Computed values

PBE+D3(BJ) run on Hg1 Mg1 Se1 Te1 in R3m, rhombohedral finished: computed electronic band gap = 0.3 eV
DFT (r2SCAN) run on Al2 Ba1 O6 Ti1 in R32, rhombohedral finished: unit-cell parameter a = 5.286 Å, c = 13.37 Å, mass density = 5.161 g/cm3, avg. NN distance r_NN = 1.919 Å
HSE06@PBE run on O4 Si1 Sn1 in C2, monoclinic, +1.5% biaxial strain parallel to (100) finished: computed electronic band gap = 4.6 eV
DFT-PBE run on B1 Co1 Fe1 in Ima2, orthorhombic, (001) in-plane biaxial strain of -3%, no out-of-plane cell relaxation finished: magnetization M = 1.0 μB per atom